Simulation summary

formula	symmetry	case	theory	remark	ionisation energy [eV]	observed
ordered Hf0.5Ti0.5SSe	Pm, No. 6	sheet, 1L	RPBE	-	5.34	-
Sb2S3	R-3m	sheet, 2 layers	PBE+D3(BJ)	-	5.59	-
ZrSSe	P3m1, No. 156	sheet, 2-layer	HSE06@PBE	doubtful	6.22	-
B3 magnesia	-	(110) face, 8.2-Å-thick slab	AM05	-	5.13	MgO (Fm-3m): ionisation energy = 6.7 eV (MIES)